{"compound": "YInI", "space_group": "P3̄m1, No. 164", "method": "r2SCAN meta-GGA", "density of states within about 0.2 eV of the Fermi energy [states/eV per atom]": 0.109}
{"compound": "Ba2Pd3SiZn4", "space_group": "C222", "method": "DFT-LDA", "density of states within about 0.2 eV of the Fermi energy [states/eV per atom]": 0.365}
{"compound": "PbSi₈C", "space_group": "R3m, No. 160", "method": "DFT-LDA", "remark": "doubtful", "density of states within about 0.2 eV of the Fermi energy [states/eV per atom]": 0.207}
{"compound": "CdSr₂RhO₅", "space_group": "Immm, No. 71", "method": "LAK", "density of states within about 0.2 eV of the Fermi energy [states/eV per atom]": 0.284}
{"compound": "Pt₅Cu", "space_group": "P4/mmm, No. 123", "method": "DFT (PBEsol)", "density of states within about 0.2 eV of the Fermi energy [states/eV per atom]": 1.537, "E − E(Cmmm) [meV/atom]": 38.05}
{"compound": "Fe4CoSn2", "space_group": "R-3m", "system": "at 3 GPa", "method": "r2SCAN meta-GGA", "density of states within about 0.2 eV of the Fermi energy [states/eV per atom]": 0.441, "spin polarization near the Fermi level [%]": -33.30, "maximum atom-resolved spin moment [Bohr magnetons]": 2.818}
{"compound": "AlCu₅", "space_group": "P2/m, No. 10", "method": "r2SCAN meta-GGA", "density of states within about 0.2 eV of the Fermi energy [states/eV per atom]": 0.272}
{"compound": "TiAg₂Al", "space_group": "Fm3̄m, No. 225", "system": "keeping the TiCu₂Al lattice", "method": "HSE06 hybrid DFT", "density of states within about 0.2 eV of the Fermi energy [states/eV per atom]": 0.350, "⟨vF⟩ [10⁵ m/s]": 5.957, "Voigt–Reuss–Hill shear modulus [GPa]": 64.32, "polycrystalline Young's modulus (Hill) [GPa]": 179.6, "elastic modulus C11 [GPa]": 307.5, "elastic modulus C12 [GPa]": 278.7}